Relaxed structures from a DFT study of an Al vacancy near the interface of Al2O3 on Al0.25Ga0.75N(0001)

They can include metastable forms and reference structures, such as a clean host or a free molecule. Learned potentials proposed many of the starting structures, and made any amorphous part.

A periodic cell (Al70Ga56H4N75O79, charge +1, net moment 2 μB), relaxed in r2SCAN:
284
Lattice="11.4785 0 0 -0.4415 11.47 0 -0.3357 -0.4538 23.5157" pbc="T T T"
N 3.5 0.899 0.013
N 5.595 3.189 0.052
N 2.543 4.009 0.119
N 10.959 4.81 0.098
N 7.863 5.506 0.087
N 0.81 10.107 0.059
N 0.362 1.694 0.189
N 8.733 2.408 0.165
N 4.728 6.305 0.194
N 6.93 8.604 0.191
N 6.541 0.172 0.315
N 1.745 7.092 0.27
N 10.049 7.861 0.34
N 3.952 9.343 0.254
N 9.119 10.938 0.322
Al 5.179 1.46 0.723
Ga 2.188 2.188 0.709
Ga 10.488 3.024 0.737
Ga 7.366 3.732 0.693
Ga 2.57 10.635 0.749
Ga 4.325 4.487 0.752
Ga 1.225 5.264 0.785
Ga 9.591 6.014 0.805
Ga 6.549 6.775 0.774
Al 3.495 7.584 0.829
Ga 0.366 8.365 0.84
Ga 10.959 11.349 0.796
Al 8.286 0.726 0.878
Ga 8.672 9.109 0.894
Al 5.669 9.844 0.853
N 5.171 1.386 2.668
N 2.151 2.161 2.69
N 10.514 2.965 2.696
N 7.399 3.719 2.69
N 4.319 4.482 2.713
N 1.24 5.294 2.741
N 6.529 6.79 2.731
N 3.402 7.55 2.72
N 5.662 9.884 2.741
N 2.552 10.662 2.716
N 10.947 11.365 2.743
N 8.239 0.677 2.756
N 9.617 6.006 2.761
N 0.397 8.302 2.785
N 8.725 9.087 2.811
Al 6.503 0.174 3.329
Al 3.441 0.923 3.323
Ga 0.363 1.692 3.338
Ga 8.738 2.464 3.348
Ga 5.637 3.182 3.309
Ga 2.546 3.964 3.323
Ga 7.838 5.493 3.349
Ga 4.757 6.272 3.334
Ga 3.87 9.354 3.33
Ga 10.954 4.736 3.371
Al 1.684 7.032 3.35
Ga 10.071 7.8 3.365
Ga 6.954 8.57 3.392
Ga 0.809 10.108 3.382
Ga 9.161 10.885 3.383
N 6.519 0.156 5.227
N 3.401 0.874 5.243
N 1.657 7.003 5.244
N 0.303 1.702 5.297
N 8.778 2.451 5.308
N 5.643 3.189 5.266
N 2.538 3.953 5.277
N 10.922 4.68 5.331
N 7.809 5.518 5.303
N 4.795 6.283 5.29
N 10.026 7.811 5.317
N 6.986 8.534 5.342
N 3.838 9.361 5.287
N 0.821 10.102 5.335
N 9.16 10.815 5.336
Ga 11.374 -0.102 5.931
Ga 8.276 0.658 5.919
Ga 5.177 1.404 5.881
Ga 2.087 2.169 5.919
Al 10.495 2.934 5.941
Ga 7.411 3.709 5.909
Ga 4.314 4.478 5.874
Ga 1.214 5.23 5.935
Ga 9.6 5.999 5.911
Al 6.526 6.779 5.895
Ga 3.419 7.543 5.872
Ga 0.34 8.289 5.901
Al 8.728 9.058 5.915
Ga 5.638 9.844 5.888
Al 2.55 10.607 5.894
N 5.161 1.401 7.829
N 4.261 4.446 7.814
N 6.524 6.766 7.783
N 3.413 7.564 7.814
N 0.339 8.256 7.845
N 8.745 9.053 7.812
N 5.59 9.839 7.835
N 2.572 10.565 7.818
N -0.077 -0.087 7.887
N 8.268 0.669 7.883
N 2.04 2.186 7.897
N 10.481 2.867 7.855
N 7.43 3.661 7.861
N 1.236 5.186 7.909
N 9.605 5.969 7.854
Ga 5.624 3.189 8.427
Ga 4.742 6.257 8.386
Ga 6.955 8.572 8.429
Al 3.861 9.306 8.384
Ga 0.801 10.047 8.432
Ga 6.487 0.149 8.504
Ga 3.394 0.888 8.455
Al 0.311 1.647 8.517
Al 8.732 2.411 8.467
Al 2.557 3.929 8.454
Ga 10.894 4.68 8.504
Ga 7.827 5.48 8.466
Ga 1.672 7.008 8.494
Ga 10.05 7.748 8.49
Ga 9.174 10.84 8.477
N 4.746 6.216 10.293
N 4.046 9.12 10.25
N 0.581 9.89 10.339
N 3.419 1.116 10.393
N 8.747 2.416 10.358
N 5.604 3.22 10.357
N 2.624 3.943 10.359
N 7.792 5.485 10.416
N 10.034 7.695 10.438
N 6.928 8.634 10.365
N 9.166 10.822 10.425
N 6.435 0.151 10.487
N 0.26 1.621 10.474
N 10.854 4.644 10.48
N 1.673 6.971 10.47
Ga 1.208 5.152 10.902
Ga 6.464 6.797 10.949
Ga 7.383 3.676 10.955
Al 4.368 4.503 10.959
Ga 8.727 9.039 10.997
Al 5.618 9.849 11.017
Ga 8.264 0.639 11.073
Ga 5.17 1.501 11.103
Ga 2 2.231 11.064
Al 10.423 2.884 11.057
Ga 3.462 7.456 11.057
Ga -0.557 11.24 11.135
Ga 9.512 5.953 11.191
Ga 0.305 8.15 11.169
H 8.315 0.594 12.613
O 4.782 4.73 12.649
O 1.179 4.929 12.729
O 6.511 7.266 12.712
O 5.245 9.817 12.731
O 7.294 3.302 12.779
O 3.801 7.303 12.848
O 8.972 8.848 12.815
O -0.292 10.455 12.844
O 4.687 2.029 12.911
O 1.823 2.354 12.944
O 10.381 2.932 12.877
O 8.966 6.047 13.014
O 0.19 7.762 13.031
O 3.028 -0.227 13.38
Al 8.046 7.544 13.56
Al 5.61 3.438 13.696
Al 0.514 3.506 13.674
Al 5.218 8.146 13.726
Al 3.178 1.573 13.797
Al 8.73 2.827 13.771
Al 0.861 6.309 13.804
Al 4.214 10.643 13.893
Al 4.009 5.764 13.97
Al 10.444 9.01 13.957
Al 0.932 10.898 14.048
O -0.368 5.308 14.6
O 8.636 1.265 14.663
O 2.373 6.147 14.72
O 6.932 8.516 14.739
O 0.412 0.697 14.796
Al 9.339 5.677 14.811
O 5.343 0.455 14.879
O 4.329 4.131 14.9
O 4.215 9.245 14.909
O 5.089 6.763 14.966
O 9.613 7.581 14.984
O 6.63 2.903 15.137
O 9.004 3.929 15.066
O 0.675 9.509 15.099
O 9.431 10.185 15.077
Al 10.155 0.445 15.245
O 0.841 3.309 15.404
Al 6.946 1.091 15.453
O 2.84 1.223 15.497
O 7.525 5.857 15.48
Al 7.96 9.527 15.808
Al 6.493 7.219 16.04
Al 7.505 4.138 16.209
Al 0.998 1.705 16.272
Al -0.091 4.713 16.33
O 7.164 10.975 16.352
Al 4.413 0.925 16.482
Al 2.318 6.404 16.463
Al 4.412 4.092 16.645
Al 4.019 9.074 16.623
O 10.582 1.309 16.69
O 9.715 5.686 16.809
O 2.499 8.14 16.773
Al 0.96 9.1 16.787
O 0.689 6.177 16.887
Al 9.637 7.468 16.939
O 7.976 8.167 16.969
O 6.136 1.347 17.081
O 3.95 2.52 17.272
O 6.007 4.569 17.317
O 5.306 7.974 17.253
O 10.775 8.805 17.307
O 3.931 10.727 17.329
O 3.272 5.26 17.397
O -0.228 3.55 17.631
O 8.532 3.663 17.671
Al 9.785 2.387 17.841
Al 7.19 0.287 17.907
O 1.603 1.337 17.962
O 1.554 9.838 18.357
O 8.604 1.073 18.481
Al 9.118 5.2 18.572
Al 3.366 2.332 18.912
O 9.744 7.095 18.859
Al 5.072 7.61 18.971
Al 10.293 9.256 18.977
Al 1.539 -0.039 19.09
Al 5.937 4.599 19.132
O 5.933 10.737 19.099
O 8.697 10.028 19.23
Al 4.115 10.619 19.231
O -0.613 10.956 19.179
Al 0.303 3.379 19.347
O 2.14 3.63 19.281
Al 2.919 5.288 19.283
O 3.749 8.774 19.27
O 4.668 5.955 19.41
O 1.674 6.607 19.378
Al 9.87 0.427 19.544
O 3.447 0.585 19.501
O 10.601 2.065 19.466
Al 1.945 8.412 19.524
O 4.867 3.232 19.627
O 10.639 4.851 19.621
O 7.586 5.124 19.618
Al -0.182 6.606 19.72
Al 7.122 9.618 19.73
O 6.514 8.024 19.818
O 0.115 8.467 19.96
O 1.6 -0.313 21.012
O 0.552 3.508 21.246
O 3.031 5.087 21.209
O 4.007 10.559 21.204
O 9.286 0.553 21.269
O 6.717 1.976 21.272
O 2.054 8.623 21.345
O 3.424 2.235 21.444
Al 3.2 0.404 21.54
Al 5.249 2.878 21.453
O 8.937 3.769 21.503
O 5.829 4.708 21.462
Al 7.622 5.068 21.535
O 10.851 6.34 21.496
O 7.232 9.698 21.505
O 8.034 6.865 21.627
O 4.833 7.598 21.61
O 10.026 9.227 21.635
Al 0.477 9.549 21.619
Al 2.243 3.579 21.742
Al 10.602 4.491 21.663
Al 8.35 2.053 21.782
Al 4.485 5.846 21.826
Al 6.635 8.012 21.758
Al 3.676 8.951 21.901
Al 9.641 7.492 22.027
Al 8.747 10.421 22.013
H 0.024 1.225 22.682
H 6.233 -0.3 22.804
H 1.367 6.659 22.765

A periodic cell (Al70Ga56H4N75O79, net moment 1 μB), relaxed in r2SCAN:
284
Lattice="11.4785 0 0 -0.4415 11.47 0 -0.3357 -0.4538 23.5157" pbc="T T T"
N 3.503 0.898 0.013
N 5.596 3.189 0.044
N 2.545 4.008 0.121
N 10.962 4.81 0.099
N 7.865 5.506 0.082
N 0.812 10.105 0.06
N 0.366 1.692 0.19
N 8.738 2.404 0.159
N 4.729 6.303 0.197
N 6.931 8.603 0.193
N 6.544 0.171 0.316
N 1.747 7.09 0.275
N 10.05 7.86 0.342
N 3.954 9.34 0.258
N 9.121 10.936 0.323
Al 5.184 1.465 0.721
Ga 2.191 2.189 0.709
Ga 10.489 3.023 0.734
Ga 7.369 3.728 0.687
Ga 4.332 4.478 0.755
Ga 1.228 5.259 0.787
Ga 9.592 6.008 0.805
Ga 6.552 6.769 0.775
Al 3.498 7.579 0.833
Ga 0.368 8.362 0.842
Ga 2.573 10.634 0.751
Ga 10.963 11.348 0.796
Al 8.29 0.727 0.875
Ga 8.674 9.107 0.895
Al 5.672 9.842 0.856
N 5.171 1.387 2.667
N 2.153 2.161 2.691
N 10.516 2.965 2.694
N 7.4 3.719 2.686
N 4.317 4.482 2.718
N 1.238 5.294 2.745
N 6.526 6.791 2.732
N 3.4 7.551 2.724
N 5.66 9.886 2.744
N 2.551 10.663 2.718
N 10.947 11.365 2.744
N 8.239 0.678 2.755
N 9.615 6.006 2.762
N 0.396 8.302 2.787
N 8.723 9.088 2.813
Al 6.503 0.177 3.326
Al 3.442 0.926 3.321
Ga 0.363 1.694 3.335
Ga 8.737 2.468 3.342
Ga 5.639 3.187 3.306
Ga 2.547 3.969 3.323
Ga 7.835 5.494 3.347
Ga 4.755 6.272 3.334
Ga 3.868 9.355 3.329
Ga 10.951 4.738 3.368
Al 1.681 7.032 3.35
Ga 10.067 7.798 3.364
Ga 6.952 8.569 3.391
Ga 0.807 10.108 3.381
Ga 9.159 10.886 3.38
N 6.518 0.157 5.226
N 3.4 0.875 5.244
N 1.655 7.005 5.245
N 0.301 1.703 5.297
N 8.777 2.453 5.306
N 5.641 3.191 5.267
N 2.536 3.955 5.281
N 10.919 4.681 5.332
N 7.806 5.52 5.304
N 4.792 6.285 5.293
N 10.024 7.812 5.318
N 6.984 8.535 5.344
N 3.836 9.362 5.289
N 0.819 10.104 5.336
N 9.159 10.816 5.336
Ga 11.373 -0.101 5.928
Ga 8.275 0.66 5.916
Ga 5.176 1.407 5.878
Ga 2.085 2.171 5.916
Al 10.493 2.936 5.937
Ga 7.41 3.71 5.905
Ga 4.313 4.478 5.871
Ga 1.212 5.229 5.932
Ga 9.597 5.999 5.908
Al 6.524 6.778 5.894
Ga 3.418 7.543 5.871
Ga 0.337 8.289 5.899
Al 8.727 9.058 5.913
Ga 5.637 9.845 5.886
Al 2.549 10.608 5.892
N 5.158 1.404 7.829
N 4.258 4.448 7.815
N 6.521 6.769 7.785
N 3.41 7.567 7.816
N 0.335 8.258 7.845
N 8.742 9.056 7.812
N 5.586 9.841 7.835
N 2.568 10.568 7.819
N -0.08 -0.085 7.888
N 8.265 0.671 7.883
N 2.037 2.188 7.898
N 10.478 2.869 7.854
N 7.428 3.663 7.861
N 1.233 5.188 7.911
N 9.602 5.971 7.854
Ga 5.621 3.192 8.424
Ga 4.739 6.259 8.384
Ga 6.952 8.574 8.427
Al 3.858 9.308 8.383
Ga 0.797 10.048 8.431
Ga 6.484 0.152 8.502
Ga 3.391 0.891 8.453
Al 0.307 1.649 8.515
Al 8.729 2.413 8.465
Al 2.554 3.932 8.452
Ga 10.891 4.683 8.501
Ga 7.825 5.482 8.464
Ga 1.669 7.01 8.493
Ga 10.046 7.75 8.488
Ga 9.171 10.841 8.476
N 4.043 9.123 10.25
N 4.744 6.217 10.293
N 0.578 9.891 10.34
N 3.416 1.119 10.393
N 8.744 2.419 10.356
N 5.601 3.222 10.356
N 2.621 3.946 10.359
N 7.789 5.487 10.416
N 10.031 7.697 10.437
N 6.925 8.637 10.365
N 9.164 10.824 10.425
N 6.431 0.154 10.486
N 0.257 1.623 10.473
N 10.851 4.646 10.479
N 1.671 6.973 10.471
Ga 1.205 5.154 10.901
Ga 6.462 6.8 10.949
Ga 7.381 3.678 10.954
Al 4.366 4.505 10.958
Ga 8.725 9.04 10.997
Al 5.615 9.852 11.015
Ga 8.262 0.64 11.074
Ga 5.167 1.503 11.102
Ga 1.997 2.234 11.063
Al 10.419 2.885 11.057
Ga 3.46 7.457 11.056
Ga -0.559 11.241 11.137
Ga 9.51 5.954 11.191
Ga 0.302 8.15 11.169
H 8.306 0.6 12.611
O 4.78 4.73 12.65
O 1.173 4.931 12.727
O 6.513 7.269 12.712
O 5.245 9.821 12.729
O 7.291 3.302 12.778
O 3.804 7.307 12.847
O 8.972 8.847 12.815
O -0.291 10.459 12.848
O 4.684 2.031 12.912
O 1.818 2.357 12.942
O 10.376 2.932 12.876
O 8.967 6.045 13.014
O 0.19 7.763 13.032
O 3.027 -0.225 13.377
Al 8.049 7.54 13.564
Al 5.61 3.438 13.7
Al 0.507 3.512 13.677
Al 5.219 8.149 13.727
Al 3.173 1.576 13.798
Al 8.725 2.824 13.774
Al 0.856 6.307 13.809
Al 4.214 10.648 13.892
Al 4.012 5.767 13.972
Al 10.444 9.009 13.959
Al 0.932 10.904 14.056
O -0.373 5.3 14.598
O 8.635 1.262 14.665
O 2.375 6.145 14.714
O 6.934 8.516 14.74
O 0.411 0.701 14.802
Al 9.335 5.673 14.82
O 5.349 0.454 14.879
O 4.334 4.135 14.903
O 4.217 9.251 14.907
O 5.085 6.769 14.966
O 9.615 7.58 14.983
O 6.631 2.9 15.138
O 9.001 3.925 15.066
O 0.678 9.51 15.1
O 9.431 10.183 15.077
Al 10.154 0.444 15.248
O 0.846 3.312 15.4
Al 6.947 1.089 15.458
O 2.845 1.22 15.495
O 7.522 5.853 15.47
Al 7.962 9.523 15.813
Al 6.495 7.212 16.037
Al 7.508 4.136 16.215
Al 0.978 1.719 16.291
Al -0.089 4.722 16.339
O 7.167 10.971 16.357
Al 4.412 0.927 16.483
Al 2.323 6.404 16.459
Al 4.416 4.091 16.65
Al 4.025 9.075 16.622
O 10.575 1.305 16.693
O 9.715 5.687 16.812
O 2.508 8.14 16.767
Al 0.963 9.09 16.787
O 0.691 6.197 16.865
Al 9.646 7.464 16.944
O 7.981 8.16 16.968
O 6.138 1.343 17.083
O 3.951 2.52 17.274
O 6.009 4.571 17.321
O 5.313 7.976 17.252
O 10.776 8.809 17.305
O 3.934 10.726 17.328
O 3.273 5.26 17.394
O -0.214 3.541 17.624
O 8.529 3.656 17.673
Al 9.788 2.391 17.842
Al 7.194 0.288 17.912
O 1.608 1.326 17.962
O 1.558 9.83 18.357
O 8.61 1.067 18.482
Al 9.118 5.19 18.567
Al 3.37 2.331 18.917
O 9.751 7.11 18.863
Al 5.076 7.608 18.97
Al 10.292 9.244 18.981
Al 1.542 -0.045 19.087
Al 5.941 4.596 19.142
O 5.935 10.733 19.1
O 8.698 10.023 19.228
Al 4.118 10.616 19.233
O -0.611 10.947 19.181
Al 0.305 3.383 19.341
O 2.142 3.63 19.275
Al 2.924 5.284 19.284
O 3.753 8.771 19.268
O 4.669 5.955 19.405
O 1.676 6.605 19.376
Al 9.876 0.426 19.543
O 3.453 0.579 19.502
O 10.606 2.065 19.465
Al 1.95 8.408 19.527
O 4.864 3.234 19.631
O 10.64 4.856 19.617
O 7.59 5.129 19.619
Al -0.181 6.605 19.724
Al 7.125 9.617 19.734
O 6.515 8.024 19.819
O 0.122 8.467 19.965
O 1.605 -0.319 21.011
O 6.731 1.979 21.245
O 0.557 3.513 21.242
O 3.034 5.086 21.209
O 4.011 10.553 21.206
O 9.294 0.548 21.267
O 2.06 8.618 21.348
O 3.422 2.231 21.439
Al 3.203 0.402 21.54
Al 5.264 2.869 21.462
O 8.943 3.769 21.502
O 5.833 4.71 21.455
Al 7.627 5.067 21.54
O 10.854 6.34 21.498
O 7.236 9.697 21.507
O 8.038 6.867 21.626
O 4.836 7.594 21.612
O 10.029 9.225 21.635
Al 0.481 9.545 21.62
Al 2.248 3.576 21.747
Al 10.606 4.489 21.668
Al 8.351 2.05 21.778
Al 4.488 5.841 21.833
Al 6.637 8.01 21.763
Al 3.68 8.947 21.907
Al 9.644 7.49 22.032
Al 8.752 10.42 22.015
H 0.028 1.22 22.683
H 6.237 -0.302 22.805
H 1.369 6.656 22.769

A periodic cell (Al70Ga56H4N75O79, charge +4, net moment 1 μB), relaxed in r2SCAN:
284
Lattice="11.4785 0 0 -0.4415 11.47 0 -0.3357 -0.4538 23.5157" pbc="T T T"
N 3.497 0.882 0.05
N 5.588 3.173 0.035
N 8.73 2.392 0.149
N 2.53 3.999 0.133
N 10.958 4.794 0.147
N 7.855 5.487 0.075
N 0.817 10.097 0.087
N 0.359 1.687 0.206
N 4.722 6.289 0.221
N 6.929 8.593 0.224
N 1.747 7.084 0.311
N 10.053 7.844 0.325
N 3.958 9.327 0.314
N 9.128 10.933 0.317
N 6.539 0.154 0.352
Al 5.181 1.458 0.739
Ga 2.179 2.183 0.729
Ga 7.358 3.715 0.687
Ga 10.475 3.004 0.758
Ga 4.324 4.46 0.76
Ga 1.228 5.256 0.818
Ga 9.576 6.008 0.817
Ga 6.551 6.756 0.787
Ga 2.571 10.622 0.792
Ga 10.96 11.346 0.806
Al 8.292 0.717 0.879
Al 3.496 7.571 0.876
Ga 0.357 8.356 0.855
Ga 8.686 9.102 0.892
Al 5.674 9.832 0.903
N 5.161 1.403 2.687
N 2.135 2.179 2.713
N 10.499 2.977 2.717
N 7.389 3.73 2.694
N 4.303 4.492 2.73
N 6.519 6.798 2.749
N 8.235 0.688 2.764
N 1.226 5.311 2.773
N 9.6 6.025 2.779
N 3.391 7.573 2.793
N 0.377 8.317 2.805
N 8.722 9.103 2.821
N 5.643 9.893 2.813
N 2.545 10.669 2.787
N 10.933 11.384 2.759
Al 6.499 0.207 3.332
Al 3.43 0.956 3.332
Ga 0.346 1.709 3.35
Ga 5.63 3.204 3.311
Ga 2.533 3.987 3.335
Ga 4.756 6.273 3.339
Ga 8.722 2.48 3.35
Ga 10.933 4.754 3.374
Ga 7.825 5.502 3.357
Al 1.65 7.051 3.369
Ga 10.055 7.816 3.383
Ga 6.963 8.57 3.395
Ga 3.856 9.373 3.378
Ga 0.772 10.122 3.389
Ga 9.149 10.902 3.392
N 6.513 0.214 5.241
N 3.375 0.94 5.261
N 0.278 1.738 5.325
N 8.756 2.49 5.325
N 5.626 3.227 5.281
N 2.517 4.008 5.304
N 10.895 4.719 5.349
N 7.788 5.556 5.324
N 4.788 6.309 5.312
N 1.608 7.049 5.278
N 10.014 7.853 5.355
N 6.992 8.562 5.365
N 0.763 10.144 5.353
N 9.137 10.854 5.366
N 3.809 9.41 5.53
Ga 3.377 7.486 5.846
Ga 8.271 0.71 5.934
Ga 5.159 1.452 5.878
Ga 2.054 2.234 5.921
Al 10.469 2.978 5.941
Ga 7.393 3.748 5.909
Ga 4.301 4.502 5.879
Ga 1.176 5.264 5.939
Ga 9.577 6.039 5.913
Al 6.516 6.813 5.912
Ga 0.309 8.347 5.942
Al 8.727 9.1 5.943
Ga 5.719 9.91 5.855
Al 2.44 10.72 5.879
Ga 11.337 -0.054 5.958
Al 3.827 9.383 7.708
N 5.134 1.454 7.835
N 4.243 4.511 7.834
N 6.497 6.836 7.82
N 3.382 7.605 7.848
N 8.243 0.723 7.921
N 2.009 2.265 7.911
N 10.452 2.93 7.866
N 7.404 3.718 7.876
N 1.204 5.267 7.937
N 9.575 6.035 7.871
N 0.309 8.352 7.931
N 8.725 9.122 7.863
N 5.585 9.899 7.861
N 2.476 10.649 7.85
N -0.111 -0.023 7.951
Ga 3.363 0.973 8.437
Ga 5.602 3.244 8.418
Al 2.532 4.01 8.445
Ga 4.722 6.314 8.389
Ga 6.936 8.634 8.446
Ga 6.454 0.212 8.499
Al 0.284 1.727 8.517
Al 8.706 2.475 8.464
Ga 10.858 4.742 8.487
Ga 7.803 5.534 8.463
Ga 1.638 7.085 8.495
Ga 10.013 7.799 8.513
Ga 0.715 10.129 8.538
Ga 9.148 10.909 8.526
N 4.727 6.287 10.319
N 3.4 1.236 10.377
N 8.726 2.5 10.368
N 5.584 3.27 10.361
N 2.597 4.063 10.358
N 7.754 5.552 10.423
N 6.943 8.714 10.408
N 6.402 0.231 10.49
N 0.243 1.724 10.478
N 10.811 4.721 10.477
N 1.618 7.097 10.504
N 10.006 7.731 10.478
N 9.149 10.918 10.515
O 0.44 10.023 10.576
N 3.592 9.51 10.675
Ga 1.141 5.224 10.87
N 2.879 10.321 10.901
Ga 1.982 2.347 11.04
Ga 7.351 3.748 10.952
Al 4.358 4.531 10.959
Ga 6.456 6.863 10.962
Ga 8.785 9.105 11.043
Ga 8.246 0.763 11.067
Ga 5.137 1.572 11.116
Al 10.4 2.975 11.054
Ga 9.468 5.994 11.2
Ga 3.36 7.194 11.197
Ga 0.219 8.223 11.22
Al 5.965 10.028 11.214
Ga 11.289 -0.008 11.272
H 8.142 0.608 12.597
O 4.739 4.765 12.663
O 1.149 5.077 12.7
O 6.517 7.354 12.711
O 7.256 3.354 12.773
O 5.27 9.893 12.783
O 4.656 2.039 12.942
O 1.797 2.47 12.908
O 10.36 2.985 12.874
O 3.785 7.38 12.912
O 9.072 8.914 12.885
O 8.946 6.092 13.037
O 0.213 7.935 13.133
O 3.07 -0.196 13.401
O -0.062 -0.058 13.371
Al 0.489 3.654 13.647
Al 8.065 7.592 13.559
Al 8.691 2.861 13.748
Al 5.594 3.447 13.7
Al 3.096 1.654 13.799
Al 5.245 8.151 13.8
Al 0.847 6.392 13.851
Al 3.993 5.741 14.033
Al 4.221 10.692 13.978
Al 10.436 8.924 14.217
Al 1.061 11.119 14.288
O 8.583 1.238 14.568
O -0.398 5.34 14.577
O 2.368 6.163 14.735
Al 10.121 0.357 14.823
Al 9.296 5.662 14.849
O 6.95 8.472 14.768
O 4.296 4.074 14.902
O 5.2 0.554 15.012
O 5.099 6.738 14.976
O 4.273 9.275 14.96
O 6.63 2.873 15.121
O 9.01 3.904 15.065
O 9.613 7.537 15.065
O 9.39 10.139 15.147
O 2.077 1.062 15.248
O 0.595 9.678 15.165
O 0.954 3.445 15.327
Al 6.951 1.099 15.456
O 7.518 5.794 15.535
Al 7.925 9.483 15.878
Al 6.505 7.159 16.083
O 10.818 1.257 16.172
Al 7.507 4.07 16.237
Al -0.083 4.743 16.318
O 7.01 10.906 16.252
Al 0.988 2.016 16.474
Al 2.326 6.386 16.497
Al 4.674 0.838 16.73
Al 4.408 4.011 16.655
O 2.493 8.145 16.721
Al 4.042 9.03 16.679
Al 0.962 9.109 16.846
O 9.722 5.627 16.862
O 0.684 6.196 16.872
O 7.966 8.12 17.012
O 3.853 2.359 17.128
Al 9.638 7.416 17.055
O 6.295 1.381 17.175
O 6.005 4.445 17.328
O 5.311 7.912 17.272
O 10.783 8.781 17.31
O 3.268 5.186 17.371
O 4.013 10.68 17.394
O -0.068 3.347 17.465
Al 9.89 2.224 17.619
O 8.61 3.495 17.607
Al 7.295 0.172 17.882
O 8.848 0.837 18.146
O 1.639 1.356 18.067
O 1.604 9.809 18.375
Al 9.114 5.007 18.554
Al 3.282 2.262 18.881
O 9.779 7.168 18.908
Al 5.09 7.566 19.005
Al 10.307 9.166 19.029
Al 1.577 -0.091 19.137
O 6.004 10.713 19.117
O 2.118 3.618 19.236
Al 5.918 4.538 19.164
O 8.718 9.985 19.241
O -0.571 10.891 19.171
O 10.601 2.01 19.314
Al 0.301 3.333 19.324
Al 2.938 5.24 19.299
O 3.78 8.747 19.273
Al 4.179 10.575 19.337
O 10.708 4.819 19.422
O 4.67 5.912 19.379
O 1.714 6.581 19.356
Al 9.914 0.361 19.502
O 3.499 0.531 19.497
O 4.792 3.181 19.555
O 7.605 5.035 19.575
Al 1.982 8.376 19.572
Al -0.156 6.557 19.697
O 6.529 7.981 19.84
Al 7.159 9.56 19.768
O 0.175 8.429 19.995
O 1.63 -0.349 21.029
O 9.279 0.534 21.203
O 6.734 1.994 21.19
O 0.531 3.469 21.219
O 3.038 5.039 21.21
O 4.037 10.526 21.25
O 3.402 2.198 21.441
Al 5.237 2.833 21.44
O 5.822 4.673 21.397
O 10.823 6.245 21.45
O 2.092 8.591 21.387
O 8.972 3.745 21.48
Al 7.63 5.031 21.532
O 7.254 9.66 21.53
Al 3.209 0.375 21.591
O 8.032 6.825 21.621
O 4.84 7.56 21.627
O 10.045 9.194 21.623
Al 0.502 9.512 21.648
Al 8.344 2.031 21.77
Al 2.229 3.545 21.765
Al 10.616 4.437 21.763
Al 6.643 7.979 21.797
Al 4.482 5.808 21.858
Al 9.649 7.445 22.006
Al 3.7 8.917 21.968
Al 8.771 10.407 22.007
H 0.022 1.22 22.699
H 6.226 -0.342 22.841
H 1.397 6.651 22.804
